Task: estimate the r²SCAN result for Ta3N4 (Pnma).
Answer: density 13.80 g/cc, energy relative to competing phases -7 meV per atom, cohesive energy 7.46 eV atom⁻¹ and N(E<sub>F</sub>) 0.19 per eV per atom

Task: estimate the r²SCAN result for Cr<sub>2</sub>Mn<sub>4</sub>GeSiC<sub>2</sub> (Amm2).
Answer: density 6.39 g/cc, energy relative to competing phases 55 meV per atom, cohesive energy 4.48 eV atom⁻¹ and N(E<sub>F</sub>) 0.43 per eV per atom

Q: What does r2SCAN+U give for Sr<sub>3</sub>VO<sub>5</sub> (I4/mcm)?
A: The density is 5.12 g/cc and the energy relative to competing phases is 1 meV per atom.

Q: What does r2SCAN+rVV10 give for La<sub>2</sub>GeTe<sub>4</sub> (Cc)?
A: The density is 6.33 g/cc, the energy relative to competing phases is 139 meV per atom and the cohesive energy is 4.49 eV atom⁻¹.